First-principles data

We ran DFT (PBE) on monoclinic Al<sub>2</sub>GaN<sub>3</sub> [Pm] (+1% uniaxial strain along [010]) and found that its unit cell dimension a is 5.426 Å, its b-axis lattice constant is 3.180 Å, its lattice parameter c is 7.698 Å, its ρ is 4.143 g/cm^3, its mean nearest-neighbour distance is 1.914 Å and its shortest N nearest-neighbour distance is 1.899 Å.
We ran DFT (PBEsol) on rhombohedral ordered CdS<sub>0.5</sub>Se<sub>0.5</sub> [R-3m] (+0.8% biaxial strain in the (0001) plane) (remark: doubtful: the average over energy may be far from the value at the Fermi level itself, and can even change the other way) and found that its density of states within about 0.2 eV of the Fermi energy is 0.130 states/eV per atom.
We ran TPSS on Ca2LaCP [P4mm] (at 4 GPa) and found that its calculated bandgap is 0.00 eV.
We ran DFT (PBE) on orthorhombic ordered W<sub>0.5</sub>Mo<sub>0.5</sub>N [Pnnm] (remark: doubtful: the cells may differ in a second way, such as a distortion that only some of them made, so their differences needn't come from the stated change) and found that its V/N is 10.1 Å3/atom.